At the r2SCAN+rVV10 level, the reaction RuCp2 → C10H9Ru* + H* (by C-H scission, with the H going to the surface's N; RuCp2 = bis(cyclopentadienyl)ruthenium) at a full inhibitor layer of 3-hexyne (bound by hexyne → C6H9* + ½ H2; 2.8 per nm²) on TiN (100), bare (1.78 nm² cell) (remark: a spectator ligand has slipped on or left its metal; an unconfirmed saddle) shows a reacting H-N distance at the transition state of 1.28 Å, a reacting C-H distance at the transition state of 1.54 Å and a reacting C-Ti distance at the transition state of 2.28 Å. At the r2SCAN+rVV10 level, the reaction N-H* + HfCp(NMe2)3 → N-Hf(C5H5)(NMe2)2* + HNMe2 (HfCp(NMe2)3 = (cyclopentadienyl)tris(dimethylamido)hafnium) at a full inhibitor layer of CF3COOH (bound by CF3COOH + NH2* → C2O2F3* + NH3; 3.4 per nm²), less one molecule per cell, on amorphous Si3N4 with 4.3 NH2 and 4.3 NH per nm² (1.16 nm² cell) (remark: an unconfirmed saddle; one patch of a glass that a learned potential made; the slab has a lower form) shows a reacting H-N distance at the transition state (shorter of two) of 1.02 Å, a reacting H-N distance at the transition state (longer of two) of 2.16 Å, a reacting Hf-N distance at the transition state (shorter of two) of 2.27 Å and a reacting Hf-N distance at the transition state (longer of two) of 2.90 Å. At the r2SCAN+rVV10 level, the reaction O-H* + Hf(NMe2)4 → O-Hf(NMe2)3* + HNMe2 (Hf(NMe2)4 = tetrakis(dimethylamido)hafnium) at a full inhibitor layer of aniline (bound by aniline + OH* → C6H6N* + H2O; 3.6 per nm²), less one molecule per cell, on native cobalt oxide, modelled as wurtzite CoO(0001) with 5.7 bridging OH/nm² (1.40 nm² cell) (remark: the reference layer relaxed to a lower form) shows a reacting H-N distance at the transition state of 1.34 Å, a reacting Hf-O distance at the transition state of 2.15 Å, a reacting O-H distance at the transition state of 1.18 Å and a reacting Hf-N distance at the transition state of 2.27 Å. According to r2SCAN+rVV10, the reaction [C4H10O3P]H* + Hf(NMe2)4 → [C4H10O3P]Hf(NMe2)3* + HNMe2 (Hf(NMe2)4 = tetrakis(dimethylamido)hafnium) at a full inhibitor layer of butylphosphonic acid (bound by BuPO3H2 + OH* → PC4H10O3* + H2O; 4.5 per nm²) on hydroxylated m-ZrO$_{2}$($\bar{1}$11) with 4.5 bridging OH/nm² (1.33 nm² cell) (remark: an unconfirmed saddle; the reference layer relaxed to a lower form) has a reacting H-N distance at the transition state of 1.06 Å, a reacting Hf-O distance at the transition state of 3.19 Å, a reacting O-H distance at the transition state of 1.61 Å and a reacting Hf-N distance at the transition state of 2.25 Å. At the r2SCAN+rVV10 level, the reaction O-H* + HfCp(NMe2)3 → O-Hf(C5H5)(NMe2)2* + HNMe2 (HfCp(NMe2)3 = (cyclopentadienyl)tris(dimethylamido)hafnium) at a full inhibitor layer of (dimethylamino)trimethylsilane (bound by SiMe3(NMe2) + H* → SiC3H9* + C2H7N; 2.5 per nm²), less one molecule per cell, on amorphous HfO$_{2}$ surface bearing 6.7 OH groups per nm² (1.19 nm² cell) (remark: one patch of a glass that a learned potential made) shows a reacting H-N distance at the transition state of 1.34 Å, a reacting Hf-O distance at the transition state of 4.03 Å, a reacting O-H distance at the transition state of 1.19 Å and a reacting Hf-N distance at the transition state of 2.21 Å. At the r2SCAN+rVV10 level, the reaction [C2H3O2]H* + Hf(NMe2)4 → [C2H3O2]Hf(NMe2)3* + HNMe2 (Hf(NMe2)4 = tetrakis(dimethylamido)hafnium) at a full inhibitor layer of acetic acid (bound by AcOH + OH* → C2H3O2* + H2O; 3.9 per nm²), less one molecule per cell, on amorphous Ta2O5 with 4.7 OH per nm² (1.27 nm² cell) (remark: one patch of a glass that a learned potential made; the slab has a lower form) shows a reacting H-N distance at the transition state of 2.39 Å, a reacting Hf-O distance at the transition state of 3.79 Å, a reacting O-H distance at the transition state of 1.00 Å and a reacting Hf-N distance at the transition state of 2.09 Å. According to r2SCAN+rVV10, the reaction O-H* + HfCp(NMe2)3 → O-Hf(C5H5)(NMe2)2* + HNMe2 (HfCp(NMe2)3 = (cyclopentadienyl)tris(dimethylamido)hafnium) at a full inhibitor layer of (dimethylamino)trimethylsilane (bound by SiMe3(NMe2) + H* → SiC3H9* + C2H7N; 2.8 per nm²), less one molecule per cell, on amorphous SiO$_{2}$ surface bearing 4.1 OH groups per nm² (1.45 nm² cell) (remark: one patch of a glass that a learned potential made; the slab has a lower form) has a reacting H-N distance at the transition state of 1.22 Å, a reacting Hf-O distance at the transition state of 3.86 Å, a reacting O-H distance at the transition state of 1.29 Å and a reacting Hf-N distance at the transition state of 2.20 Å.